MgCu2AlSi3AsP8 [P-4]
functional: DD-r2SCANH with spin-orbit coupling
lowest direct band-to-band transition energy minus band gap in DD-r2SCANH: 0.00 eV

Sr5Cu12HgSi6Se24 [C2]
functional: r2SCAN meta-GGA
net spin moment: 0.0 Bohr magnetons per atom

InTe2Se [P21/m]
functional: r2SCAN+rVV10
heat of formation: -0.3 eV atom⁻¹

NaMoSeS [P-1], (010)-oriented surface
functional: r2SCAN meta-GGA
surface energy: 0.5 J/m^2